HSE06 on r²SCAN geometries run on amorphous In-Zn-O with In:Zn = 1:3, Zn atom (bonded to 4 O; 3.51 Å from the defect) at an O vacancy with one H 2.5 Å away (charge -1; as H on metal; the missing O was bonded to 1 In and 3 Zn; the metals nearest to the vacant site are Zn at 1.5 Å, Zn at 1.7 Å, In at 2.1 Å, Zn at 2.1 Å and Zn at 3.1 Å) (remark: such values missed their lab check; a learned potential made the glass; it may ionize in a larger cell; metals trap two of the electrons, and in HSE06 such forms are almost never as stable as charge +1) finished: ⁶⁷Zn NQCC (C_Q) = 20.0 MHz
HSE06 on r²SCAN geometries run on amorphous In-Zn-O with In:Zn = 1:2, Zn atom (bonded to 4 O; 3.64 Å from the defect) at interstitial H (charge -1; as a hydroxyl; nearest metals Zn at 2.2 Å, Zn at 2.2 Å, Zn at 2.6 Å, In at 2.7 Å and In at 2.9 Å) (remark: such values missed their lab check; a learned potential made the glass; it may ionize in a larger cell; metals trap two of the electrons, and in HSE06 such forms are almost never as stable as charge +1) finished: ⁶⁷Zn NQCC (C_Q) = 16.2 MHz
r2SCAN meta-GGA run on amorphous multicomponent oxide with In, Ga and Zn cations in a mole ratio of 5:1:6, Zn atom (bonded to 5 O; to 6 O without the defect; 3.53 Å from the defect) at an O vacancy (charge +2; the missing O was bonded to 1 In, 1 Ga and 2 Zn; nearest metals Zn at 1.9 Å, Zn at 2.2 Å, Ga at 2.4 Å, In at 2.6 Å and Zn at 3.1 Å) (remark: such values missed their lab check; a learned potential made the glass) finished: ⁶⁷Zn NQCC (C_Q) = 21.1 MHz, asymmetry parameter of the nuclear quadrupole interaction = 0.20
r2SCAN meta-GGA run on amorphous multicomponent oxide with In, Ga and Zn cations in a mole ratio of 1:1:4, Zn atom (bonded to 4 O; 3.61 Å from the defect) at interstitial H (charge -1; as a hydroxyl; nearest metals Zn at 2.4 Å, Ga at 2.6 Å, Zn at 2.6 Å, Ga at 2.7 Å and Zn at 2.8 Å) (remark: such values missed their lab check; a learned potential made the glass; the structure isn't a minimum in HSE06; it may ionize in a larger cell; metals trap two of the electrons, and in HSE06 such forms are almost never as stable as charge +1; includes a lasting rearrangement of the glass) finished: ⁶⁷Zn NQCC (C_Q) = 39.7 MHz, asymmetry parameter of the nuclear quadrupole interaction = 0.19
r2SCAN meta-GGA run on a-InGaZnO4, Zn atom (bonded to 3 O and 1 H; to 4 O without the defect; 1.65 Å from the defect) at an O vacancy holding one H (charge -1; as H on metal; the missing O was bonded to 2 In and 2 Zn; nearest metals Zn at 1.8 Å, Zn at 2.0 Å, In at 2.1 Å, In at 2.6 Å and Zn at 3.8 Å) (remark: such values missed their lab check; a learned potential made the glass; it may ionize in a larger cell; metals trap two of the electrons, and in HSE06 such forms are almost never as stable as charge +1; the sign means little, as η is near 1) finished: ⁶⁷Zn NQCC (C_Q) = 20.4 MHz, asymmetry parameter of the nuclear quadrupole interaction = 0.95
HSE06 on r²SCAN geometries run on amorphous Ga-Zn-O with Ga:Zn = 1:5, Zn atom (bonded to 3 O; to 4 O without the defect; 2.75 Å from the defect) at an O vacancy (charge 0; the missing O was bonded to 1 Ga and 3 Zn; nearest metals Ga at 1.6 Å, Zn at 1.7 Å, Zn at 2.6 Å, Zn at 2.8 Å and Ga at 3.2 Å) (remark: such values missed their lab check; a learned potential made the glass) finished: ⁶⁷Zn NQCC (C_Q) = 59.6 MHz
HSE06 on r²SCAN geometries run on amorphous multicomponent oxide with In, Ga and Zn cations in a mole ratio of 1:3:6, Zn atom (bonded to 4 O; 3.48 Å from the defect) at an O vacancy (charge +2; the missing O was bonded to 1 In, 1 Ga and 2 Zn; nearest metals Ga at 2.2 Å, Zn at 2.2 Å, Zn at 2.3 Å, In at 2.5 Å and Zn at 2.9 Å) (remark: such values missed their lab check; a learned potential made the glass) finished: ⁶⁷Zn NQCC (C_Q) = 24.6 MHz
r²SCAN with semicore states run on amorphous multicomponent oxide with In, Ga and Zn cations in a mole ratio of 1:4:1, Zn atom (bonded to 4 O at 1.85 to 2.10 Å), quenched, defect-free, sample ID 3 (remark: such values missed their lab check; a learned potential made the glass) finished: ⁶⁷Zn NQCC (C_Q) = -34.0 MHz
r²SCAN with semicore states run on amorphous multicomponent oxide with In, Ga and Zn cations in a mole ratio of 3:1:1, Zn atom (bonded to 4 O at 1.89 to 2.05 Å), quenched, defect-free, sample ID 5 (remark: such values missed their lab check; a learned potential made the glass) finished: ⁶⁷Zn NQCC (C_Q) = 23.2 MHz
LAK on r²SCAN geometries run on amorphous Ga-Zn-O with Ga:Zn = 1:2, Zn atom (bonded to 3 O and 1 H; to 4 O without the defect; 1.76 Å from the defect) at an O vacancy holding one H (charge +1; as H on metal; the missing O was bonded to 1 Ga and 2 Zn; nearest metals Ga at 1.7 Å, Zn at 1.9 Å, Zn at 3.3 Å, Zn at 3.3 Å and Ga at 3.3 Å) (remark: such values missed their lab check; a learned potential made the glass) finished: ⁶⁷Zn NQCC (C_Q) = 16.1 MHz
LAK on r²SCAN geometries run on amorphous Ga-Zn-O with Ga:Zn = 2:1, Zn atom (bonded to 4 O at 1.86 to 2.17 Å), quenched, defect-free, sample ID 5 (remark: such values missed their lab check; a learned potential made the glass) finished: ⁶⁷Zn NQCC (C_Q) = 36.2 MHz
r2SCAN meta-GGA run on amorphous Ga-Zn oxide (Ga:Zn = 1:1), Zn atom (bonded to 4 O; 2.94 Å from the defect) at an O vacancy holding one H (charge +1; as H on metal; the missing O was bonded to 1 Ga and 3 Zn; nearest metals Zn at 1.7 Å, Zn at 2.0 Å, Ga at 2.1 Å, Zn at 2.9 Å and Ga at 3.4 Å) (remark: such values missed their lab check; a learned potential made the glass) finished: ⁶⁷Zn NQCC (C_Q) = 25.1 MHz, asymmetry parameter of the nuclear quadrupole interaction = 0.66